Computed values

Task: estimate the r²SCAN+rVV10 result for a lone Cu adatom on two epitaxial Ru monolayers strained to the in-plane lattice of the underlying Pt(111) (remark: the added element's arrangement is assumed).
Answer: shortest adatom–Ru bond length at the global-minimum site 2.49 Å, height above the topmost atom of the clean surface at the most stable adsorption site 1.83 Å, Bader charge at the most stable site 0.01 e, abs(m$_s$) of the adatom from Hirshfeld partitioning, lowest-energy adsorption site 0.00 μB and ΔE$_{hcp}$-fcc -0.079 eV

Q: What does DFT-PBEsol give for a Ti adatom on Ru(10$\bar{1}$0)?
A: The shortest adatom–Ru bond length at the global-minimum site is 2.43 Å, the height above the topmost atom of the clean surface at the most stable adsorption site is 1.35 Å, the Bader charge at the most stable site is 1.09 e and the abs(m$_s$) of the adatom from Hirshfeld partitioning, lowest-energy adsorption site is 0.00 μB.